Computed values

## monoclinic InHg₂AgS₄ in Cm
PET-MAD-S 1.6+D3(BJ) (machine-learned potential) results
Voigt–Reuss–Hill shear modulus: 10.75 GPa
Young's modulus (Voigt–Reuss–Hill average): 30.17 GPa
Poisson's ratio (Voigt–Reuss–Hill average): 0.403
speed of sound (longitudinal, polycrystalline): 3.253 km/s
speed of sound (shear waves, polycrystal): 1.311 km/s
elastic-constant Debye temperature T_D: 151.3 K